Simulation summary

[r²SCAN+rVV10] TlBiPo₂ [No. 166]: E_form = -0.2 eV atom⁻¹
[PBE] rocksalt TlI: E_form = -0.7 eV atom⁻¹ [observed: TlI (Cmcm): formation enthalpy = -0.642 eV/atom (single crystal, 298 K)]
[r²SCAN] hexagonal BaVS₃ [No. 194]: E_form = -1.6 eV atom⁻¹
[r²SCAN] TmNiBi [No. 216]: E_form = -0.7 eV atom⁻¹
[r²SCAN+U] Cs₃Li₂Mn₂O₈ [No. 8]: E_form = -1.8 eV atom⁻¹
[r²SCAN] Be2GaBS5 [P1]: E_form = -0.9 eV atom⁻¹
[HSE06] BiCuOS [No. 129]: E_form = -0.7 eV atom⁻¹
[r²SCAN] Co₅Pd [No. 155]: E_form = 0.1 eV atom⁻¹
[r²SCAN] LaRu₃Si₂ [No. 66]: E_form = -0.7 eV atom⁻¹
[r²SCAN] LiScAs [No. 194]: E_form = -1.0 eV atom⁻¹
[r²SCAN] LiBiGeO4 [I-4]: E_form = -1.7 eV atom⁻¹
[r²SCAN+rVV10] Ti₂PSe₂ [No. 166]: E_form = -1.3 eV atom⁻¹
[r²SCAN+U] Ca₄CoO₅ [No. 12]: E_form = -2.8 eV atom⁻¹
[r²SCAN] CsKPdAs2 [Cmcm]: E_form = -0.7 eV atom⁻¹
[r²SCAN] BaAg₂TiSe₄ [No. 40]: E_form = -1.1 eV atom⁻¹
[r²SCAN+U] MnFeO2(OH)2 [Cc]: E_form = -1.6 eV atom⁻¹